Calculated properties

At the RPBE//r2SCAN+rVV10 level, the etch step SOCl2(g) → Cl (on 1 Si) + SOCl (on 1 Si) (SOCl2 breaking its S-Cl bond) on bare Si(100), with buckled dimers (p(2×2)) (1.18 nm² cell) (remark: not checked against measurements) shows an energy of adsorption before reaction (negative = favourable) of -0.52 eV, an energy change on forming the product from the separated reactants of -1.82 eV and a reaction energy from separated reactants to product at the most favorable site found of -2.04 eV.